Simulation summary

Compound & Space group & Case & Method & Remark & Result \\
\hline
cadmium carbodiimide & R$\bar{3}$m & +0.5% (0001) biaxial strain & DFT-PBEsol & - & lowest optical phonon frequency at Γ (imaginary shown as negative) 186.6 1/cm; ⟨ε$_{∞}$⟩ 4.610; polarization-averaged long-wavelength refractive index 2.147; n$_{e}$ − n$_{o}$ 0.734 \\
Sr$_{2}$Zn$_{2}$In$_{2}$GaPb$_{3}$ & C2 & - & DFT-r2SCAN & - & DOS near E$_{F}$ (about ±0.2 eV) 0.299 states/eV per atom \\
V$_{3}$ReW$_{2}$P$_{6}$ & P$\bar{3}$1m & - & DFT-PBEsol & - & compression modulus 226 GPa \\
Cu$_{2}$Sc$_{2}$STe$_{3}$ & C2 & - & DFT-r2SCAN & - & shortest S–neighbor distance in the first coordination shell 2.261 angstrom; maximum distance from S to its first-shell neighbors 2.436 angstrom \\
Ca$_{2}$Mg$_{3}$Pd$_{2}$ & C2/m & +1% (001) biaxial strain & DFT-PBEsol & - & lowest optical phonon frequency at Γ (imaginary shown as negative) 75.98 1/cm \\
LaAuS2 & Pmma & - & N12 & - & lowest optical phonon frequency at Γ (imaginary shown as negative) -36.32 1/cm \\
Zr2HgI2Br2 & C2/m & - & DFT-HSE06 & doubtful: it relaxed to a cell whose proportions differ from the given one's by over 8% & cell volume per atom 37 A^3/atom \\
LaFe$_{2}$P$_{2}$ & I4/mmm & under 6 GPa & PBEsol+DMFT & - & maximum PM-phase persistent d-shell moment 0.128 μ_B; largest instantaneous d-shell magnetic moment 1.661 μ_B; quasiparticle mass enhancement 1.213 \\
NbRhCo$_{4}$ & F$\bar{4}$3m & - & HISS & - & net magnetic moment μ 1.2 μB/atom \\
LaBiAl$_{2}$O$_{6}$ & Imm2 & -3% uniaxial strain parallel to [100] & DFT (LDA) & doubtful: this method may have relaxed the cell to another structure than the given one & theoretical band gap 2.7 eV \\
B$_{4}$AlSb$_{3}$As$_{2}$ & Imm2 & uniaxial [001] strain of +2.25%, laterally clamped & PET-MAD-S 1.6 (machine-learned potential) & - & lowest optical phonon frequency at Γ (imaginary shown as negative) 79.40 1/cm \\
Y$_{3}$CoZn$_{2}$ & P4/mmm & - & DFT-HSE06 & - & theoretical band gap 0.0 eV \\
Y$_{2}$ZnGeO$_{6}$ & R3 & - & DFT-PBEsol & - & average electron effective mass 0.47 m_e \\
Ag4SnSb & P4mm & - & OFR2 & - & formation energy from the elements 0.0 eV atom⁻¹ \\
ordered Ba$_{0.5}$Sr$_{0.5}$C$_{2}$ & P$\bar{1}$ & - & DFT (LDA) & - & formation energy from the elements 0.2 eV atom⁻¹ \\
TaHfWMo & P4mm & - & DFT-PBEsol & - & stiffness matrix element C13 157.1 GPa; stiffness matrix element C33 294.9 GPa; stiffness matrix element C44 48.50 GPa; direction-averaged Drude plasma frequency 7.569 eV; basal-plane Drude plasma energy ħω_p 7.651 eV; ω$_{p}$ ∥ c 7.403 eV \\
Ta$_{5}$Au & Cmmm & - & PET-MAD-S 1.6 (machine-learned potential) & without LO-TO splitting & highest phonon wavenumber at q = 0 (without LO–TO splitting) 164 1/cm \\
MgZrRu$_{4}$ & F$\bar{4}$3m & +3% (001) biaxial strain & PET-OMAD-S (machine-learned potential) & - & strain energy 11.08 meV per atom; mean in-plane stress σ$_{∥}$ (positive = tensile) 5.076 GPa \\
Cu$_{3}$Sn$_{4}$ & C2/m & - & DFT (LDA) & - & DOS near E$_{F}$ (about ±0.2 eV) 0.389 states/eV per atom \\
HfZr$_{2}$Pt$_{3}$Zn$_{3}$ & Amm2 & - & PET-OMat-S (machine-learned potential) & - & arithmetic mean of the Voigt and Reuss shear moduli 53.01 GPa; E$_{VRH}$ 141.7 GPa; maximum phonon frequency at Γ (simulation cell) 207.1 1/cm; alloy formation enthalpy from the P$\bar{6}$2m parent compounds ZrPtZn and HfPtZn -0.377 meV per atom; Poisson's ratio from the Hill-averaged bulk and shear moduli 0.337; polycrystalline P-wave velocity 4.237 km s⁻¹ \\
Na$_{2}$GeCl$_{4}$ & Cmmm & - & HISS & - & harmonic mean of the directional hole effective masses 2.258 m_e; arithmetic mean of the Voigt and Reuss shear moduli 10.40 GPa; E$_{VRH}$ 25.99 GPa; maximum phonon frequency at Γ (simulation cell) 224.2 1/cm; Poisson's ratio from the Hill-averaged bulk and shear moduli 0.249; polycrystalline P-wave velocity 3.605 km s⁻¹ \\
Co2RuSi2 & I4/mmm & -1% biaxial strain in the (001) plane & r²SCAN+rVV10 & - & DOS near E$_{F}$ (about ±0.2 eV) 1.123 states/eV per atom \\
PbSi3C3Sn & Pm & - & DFT-PBEsol & - & cell volume per atom 16 A^3/atom \\
Ta$_{2}$Nb$_{2}$Ru & I4/mmm & - & DFT (LDA) & - & DOS near E$_{F}$ (about ±0.4 eV) 0.649 states/eV per atom \\